With r²SCAN+U+rVV10, we obtain for MnBaGe2Cl8 (P-1) a magnetic moment per atom of 0.42 μ_B/atom.
Calculations on Cs6ZnCoO5 (Cm) with r²SCAN+U+rVV10 yield a magnetic moment per atom of 0.23 μ_B/atom.
Calculations on Pu3Cs2O6 (C2/m) with r2SCAN yield a magnetic moment per atom of 1.27 μ_B/atom.
With r²SCAN+U, we obtain for Mn4Sr3O12 (P-3m1) a magnetic moment per atom of 0.11 μ_B/atom.
Calculations on IrNb2Ti8 (C2/m) with r2SCAN yield a magnetic moment per atom of 0.00 μ_B/atom.
With r2SCAN, we obtain for Cu7O4(TeO4)2(SO4)2 (P-1) a magnetic moment per atom of 0.03 μ_B/atom.
With r²SCAN+rVV10, we obtain for VCsPS5 (P-1) a magnetic moment per atom of 0.12 μ_B/atom.
Calculations on Ba3SrMo2O9 (P-3m1) with r²SCAN+U yield a magnetic moment per atom of 0.00 μ_B/atom.
With r²SCAN+U, we obtain for Magnéli phase W10O29 a magnetic moment per atom of 0.01 μ_B/atom.
Calculations on UCa2Rb3O6 (C2/m) with r²SCAN+U yield a magnetic moment per atom of 0.08 μ_B/atom.
Calculations on MnAcCsSe3 (Cmcm) with r²SCAN+rVV10 yield a magnetic moment per atom of 0.00 μ_B/atom.
Calculations on CeTlP2Se6 (P21/c) with r²SCAN+rVV10 yield a magnetic moment per atom of 0.10 μ_B/atom.